First-principles data

- W$_2$MoReS$_8$ (tungsten molybdenum rhenium sulfide) in P3m1, uniaxial [11-20] strain of +2.4%: PBE+D3(BJ) theoretical VBM–CBM gap 0.00 eV
- Bi2YScO6 in P3m1: r²SCAN hole eff. mass (directional harmonic avg.) 0.596 m0
- CuAu-I-type GaAs$_{0.5}$Sb$_{0.5}$, uniaxial [001] strain of -0.5%: PW91 V/N 27.2 Å³/atom
- ordered Ba$_{0.5}$Sr$_{0.5}$ZrO$_3$ in Fm-3m, +0.8% (111) biaxial strain: PBEsol strain energy E$_s$ 1.524 meV per atom, half-trace of the in-plane stress tensor (compression negative) 2.311 GPa
- SnReSTe3 in P3m1, at 2 GPa: rev-vdW-DF2 density of states N(E) averaged over approximately E$_F$ ± 0.2 eV 0.589 states/eV per atom
- Pd-Pt-Ni compound PdPt$_2$Ni$_9$ in Cmmm: EAM (force field) lowest optical phonon frequency at Γ (imaginary shown as negative) 66.27 cm-1
- La2Pt3Pd3 in P-4m2, +1% biaxial strain in the (100) plane: PBEsol (remark: doubtful) density of states N(E) averaged over approximately E$_F$ ± 0.2 eV 0.540 states/eV per atom
- NiHfO$_3$ (nickel hafnium oxide) in R-3: HSE06 theoretical VBM–CBM gap 4.97 eV